Simulation summary

D513 Ni2Al3(11-20) / 4 atomic planes of hcp Ru(0001) / D513 Ni2Al3(11-20) junction, listed from the bottom up, matched at 2:11:2 surface cells, strained by up to 3%, each crystal's close-packed rows turned from the last one's by 2° then 2°
functional: r2SCAN meta-GGA
remark: an idealized interface
net Bader charge per unit area on the bottom Ni$_2$Al$_3$ layer: 5.9 e/nm²
net areal charge of the Ru from Bader (QTAIM) partitioning: -11.7 e/nm²
net Bader charge per unit area on the top Ni$_2$Al$_3$: 5.9 e/nm²

bare (101) surface of anatase TiO$_2$, adsorbed product of the step SiMe3(NMe2) → SiMe3* + NMe2*, coverage 0.86 per nm²
functional: r2SCAN on r2SCAN+rVV10 geometries
remark: the product may have lower forms
adsorbate-induced vacuum level shift relative to the adsorbate-free surface: -0.87 eV

Ru(0001)-p(2×2)-O (θ = 1/4, hcp sites), surface Ru atom (bonded to 9 Ru, and to Cl of the adsorbate; 1.2 Å below the adsorbate-free surface's top heavy atom; one of 2 alike) beside intact adsorbed HfCp2Cl2, coverage 0.99 per nm²
functional: r2SCAN on r2SCAN+rVV10 geometries
Ru Bader charge (ground state): 0.10 e
Bader atomic charge q(Ru) in the core-hole final state, hole charge counted: -0.19 e

gas-phase dissociative electron attachment e⁻ + ZnMe(OSiH3) → Zn(OSiH3) + CH3⁻
functional: PBE0-D3(BJ)//ωB97X-D3(BJ)
remark: not checked against measurements
thermochemical threshold E$_{th}$(0 K): 3.26 eV

otherwise H-covered Si(001)-2×1 with rebonded SB steps, reaction GaCl3(g) → GaCl2* + Cl* (dissociative adsorption) at two neighbouring rebonded atoms at a step's foot (bare Si and bare Si), 4.73 nm² cell
functional: RPBE//r2SCAN+rVV10
remark: not checked against measurements
energy of the product relative to the separated reactants: -2.36 eV

alpha-Ti$_2$Be$_{17}$
functional: r2SCAN meta-GGA
hexagonal lattice constant a: 7.333 Å
c-axis length of the hexagonal unit cell: 10.728 Å

aqueous [Ga(C$_2$H$_3$N$_3$)(OH)(H$_2$O)$_4$]²⁺ ion, octahedral, singlet, ligand bound by 1 ring N, protonated at ring N; ligand, in any protonation state: 1,2,4-triazole
functional: B3LYP-D4/C-PCM with no outer waters
distance from the Ga center to the ligand's coordinated ring nitrogen: 2.038 Å
Ga–O distance to the hydroxido ligand: 1.852 Å
distance from Ga to the nearest coordinated water oxygen: 2.051 Å
Ga–H2O bond length (max): 2.077 Å

amorphous HfO$_2$ with 6.7 OH/nm², reaction O-H* + Hf(NMe2)4 → O-Hf(NMe2)3* + HNMe2 (Hf(NMe2)4 = tetrakis(dimethylamido)hafnium) at a full inhibitor layer of ethanethiol (bound by EtSH + OH* → C2H5S* + H2O; 3.3 per nm²), less one molecule per cell,, 1.19 nm² cell
functional: rev-vdW-DF2//r2SCAN+rVV10
remark: not checked against measurements; an unconfirmed saddle; one patch of a glass that a learned potential made
transition-state level, with the zero of energy at the separated reactants: -1.19 eV
TS energy on the inhibited surface relative to that on the uninhibited surface, each at its best site: 0.48 eV

amorphous Al2O3 with 7.2 OH per nm², CF3COOH adsorbed, 1.11 nm² cell, gas at 10 Pa
functional: transition-state theory on r2SCAN+rVV10
remark: not checked against measurements; one patch of a glass that a learned potential made; the slab has a lower form
log10 of the equilibrium site occupancy (fraction of sites) by the intact molecule at 250 °C, neglecting reactions: -0.8

amorphous SiO$_2$ with 4.1 OH/nm², reaction O-H* + RuCpEt(CO)2 → O-RuEt(CO)2* + CpH (RuCpEt(CO)2 = dicarbonyl(cyclopentadienyl)(ethyl)ruthenium) at a full inhibitor layer of (dimethylamino)trimethylsilane (bound by SiMe3(NMe2) + H* → SiC3H9* + C2H7N; 2.8 per nm²), 1.45 nm² cell
functional: r2SCAN+rVV10
remark: not checked against measurements; a higher saddle may lie on the way; an unconfirmed saddle; one patch of a glass that a learned potential made; the slab has a lower form
transition-state level, with the zero of energy at the separated reactants: 2.64 eV
energy barrier with respect to the adsorbed state: 3.24 eV
TS energy on the inhibited surface relative to that on the uninhibited surface, each at its best site: 2.15 eV

(111)-oriented bixbyite In$_2$O$_3$ with a clean surface, reaction In(dmae)3* + 3 H* (on O) → In vacancy holding 3 H + In(dmae)3(g) (dmae = 2-dimethylaminoethoxide) at a top In atom (originally bonded to 5 O), 1.78 nm² cell
functional: HSE06-D3(BJ)//r2SCAN+rVV10
remark: not checked against measurements; a state may be metastable; crowded by its periodic images; the last uptake includes an O atom's return to its site
etch product desorption energy: 3.96 eV

aluminum in place of an zirconium atom in amorphous Cu$_{50}$Zr$_{50}$, mean over sites
functional: RPBE on r2SCAN geometries
remark: not checked against measurements; a learned potential made the glass; only 1 site gave a value
substitution energy with bulk Al and bulk Zr as reference states: -0.42 eV